WSi2 in I4/mmm, Ni solute, rich limits set by the pure elements or spontaneous vacancies, ignoring other compounds by RPBE on r²SCAN geometries (remark: the same calculation in r2SCAN missed its lab check; may not be converged with the cell's size; this route is in doubt) -> equilibrium activation energy of diffusion by W vacancies, from its most stable site (W-rich) 9.98 eV, equilibrium activation energy of diffusion by Si vacancies, from its most stable site (W-rich) 2.20 eV, equilibrium activation energy of diffusion by W vacancies, from its most stable site (Si-rich) 7.97 eV, equilibrium activation energy of diffusion by Si vacancies, from its most stable site (Si-rich) 2.92 eV
WC in P-6m2, dissolved Ag, rich limits set by the pure elements or spontaneous vacancies, ignoring other compounds by PBEsol on r²SCAN geometries (remark: the same calculation in r2SCAN missed its lab check) -> equilibrium activation energy of diffusion by W vacancies, from its most stable site (W-rich) 9.68 eV, equilibrium activation energy of diffusion by W vacancies, from its most stable site (C-rich) 9.19 eV